{"compound": "C on Si's site with added H near the interface of nitrided SiO2 on 4H-SiC(11-20)", "system": "interface 1, depth 2.3 Å on the 4H-SiC side", "method": "HSE06", "remark": "one site in one model; the passivant doesn't stay bonded at the defect; this method missed its lab check", "transition level above valence band of 4H-SiC (+1/0) [eV]": 1.71, "transition level above valence band of 4H-SiC (0/-1) [eV]": 2.53}
{"compound": "C dangling bond (backed by three Si) with the C replaced by B, near the interface of Al2O3 on 4H-SiC(0001)", "system": "1.1 Å from the Al2O3/4H-SiC(000-1) C-face interface (interface 2), on the 4H-SiC side", "method": "HSE06", "remark": "one site in one model; one charge is only metastable; this method missed its lab check", "transition level above valence band of 4H-SiC (+2/+1) [eV]": -0.24}